Within r2SCAN with HSE06 band edges, S at the O position in beta-Mg₂P₂O₇ (C2/m) (on the 8j site with fractional coordinates 0.23, 0.15, 0.22) (remark: further charges may be stable) is found to have an emission FWHM at 300 K for electron capture in charge state +1 of 0.83 eV. Within hybrid DFT (HSE06), the (0001) surface of W₃MoS₈ (tungsten molybdenum sulfide) (P6̄m2) (top layer S, then Mo, from the bulk band edges) is found to have an electron affinity of 4.22 eV. Sb vacancy in RhSbP (P21/c) was studied in r2SCAN with HSE06 band edges (remark: further charges may be stable), where its ZPL position for hole capture by a center of charge -1 equals 0.54 eV, its dFC (hole capture, initial charge state -1) equals 0.06 eV, its PL band maximum ħω_max for radiative capture of a VBM hole in charge state -1 equals 0.48 eV and its 300 K emission peak width (FWHM) for capture of a VBM hole by the -1 charge state equals 0.13 eV. The (010) surface of Ti3Sn2O10 (Cmm2) (ending in 5 O over Ti6Sn4O10, from the bulk band edges) was studied in DFT (r2SCAN), where its electron affinity equals 5.21 eV.